With r²SCAN+rVV10, we obtain for ordered YSb0.5As0.5 (space group R-3m) a mass per unit volume of 5.78 g cm⁻³, an energy relative to competing phases of 21 meV per atom, a crystal binding energy relative to isolated atoms of 5.23 eV atom⁻¹ and an electronic density of states at the Fermi level N(E_F) of 0.11 per eV per atom.

Calculations on BrCl2I (space group Cm) with r²SCAN+D4 yield a mass per unit volume of 3.59 g cm⁻³.

With PBE, we obtain for half-Heusler MgLiSb a mass per unit volume of 3.43 g cm⁻³ and a crystal binding energy relative to isolated atoms of 2.51 eV atom⁻¹.

Calculations on ordered Au2Se0.5S0.5 (space group P4mm) with r²SCAN+D4 yield a mass per unit volume of 10.45 g cm⁻³ and an energy relative to competing phases of 102 meV per atom.

With r2SCAN, we obtain for ThVB4 (space group Cmmm) a mass per unit volume of 8.19 g cm⁻³, an energy relative to competing phases of 0 meV per atom, a crystal binding energy relative to isolated atoms of 6.61 eV atom⁻¹ and an electronic density of states at the Fermi level N(E_F) of 0.09 per eV per atom.

Calculations on Ga2Hf (space group I4_1/amd) with PBE yield a mass per unit volume of 9.97 g cm⁻³, an energy relative to competing phases of -9 meV per atom, a crystal binding energy relative to isolated atoms of 4.34 eV atom⁻¹ and an electronic density of states at the Fermi level N(E_F) of 0.34 per eV per atom.

With r²SCAN+rVV10, we obtain for ordered Ba1.5Ca0.5AuBi (space group P4_2/mcm) a mass per unit volume of 7.92 g cm⁻³ and a crystal binding energy relative to isolated atoms of 3.68 eV atom⁻¹.

With r²SCAN+U, we obtain for Mn4KNCl6 (space group Pm) a mass per unit volume of 2.72 g cm⁻³ and an energy relative to competing phases of 32 meV per atom.